Simulation summary

Q: What does HSE06 with spin-orbit coupling give for Pb2Nb2O3(SeO3)4 in C2/c (on the r2SCAN structure)?
A: The calculated band gap is 3.82 eV.
In experiments on Pb2Nb2O3(SeO3)4 (monoclinic), the band gap is 3.15 eV.

Q: What does r2SCAN+rVV10 give for thortveitite-type Mn2P2O7?
A: The calculated band gap is 3.48 eV.